Simulation summary

crystal; case; method; remark; result
a-InGaZnO4 (cooling rate 3 K/ps); "O atom (bonded to 1 In, 1 Ga and 2 Zn; 2.82 Å from the defect) (the lower in coupling of 2 such) at an O vacancy with one H 3.7 Å away (charge -1; as H on metal; the missing O was bonded to 1 In, 1 Ga and 2 Zn; the metals nearest to the vacant site are Ga at 1.2 Å, Ga at 1.7 Å, Ga at 2.8 Å, Zn at 3.0 Å and In at 3.3 Å)"; HSE06 on r2SCAN geometries; "such values missed their lab check; a learned potential made the glass; it may ionize in a larger cell; metals trap two of the electrons, and in HSE06 such forms are almost never as stable as charge +1; the sign means little, as η is near 1"; electric quadrupole coupling constant C_Q of the O-17 nucleus -1.48 MHz
non-crystalline In–Ga–Zn oxide with [In]:[Ga]:[Zn] = 5:1:6; "H atom (neighbours In at 1.81 Å (which has 4 O), In at 2.19 Å (5 O); nearest O at 2.65 and 2.65 Å) at an O vacancy holding one H (charge -1; as H on metal; the missing O was bonded to 3 In and 1 Ga; nearest metals In at 2.2 Å, In at 2.6 Å, Ga at 2.7 Å, In at 2.8 Å and In at 3.3 Å)"; HSE06 on r2SCAN geometries; "such values missed their lab check, which had only other elements; a learned potential made the glass; it may ionize in a larger cell; metals trap two of the electrons, and in HSE06 such forms are almost never as stable as charge +1"; "electric quadrupole coupling constant C_Q of the ²H nucleus 0.046 MHz; quadrupolar asymmetry parameter ηQ 0.40"